{"formula": "Cu8Te3SeS4", "sg": "P1", "xc": "GGA-PBEsol", "mean density of states in a window of roughly ±0.4 eV centred on EF [states/eV per atom]": 0.255, "formation energy referenced to the Cmc21 phases of Cu2TeS and Cu2SeS [meV atom⁻¹]": 0.413}
{"formula": "(11-20)-oriented AlGa2B2As5 surface", "sg": "R3m", "case": "film thickness 7.5 Å", "xc": "GAM", "E_vac − E_VBM [eV]": 4.97}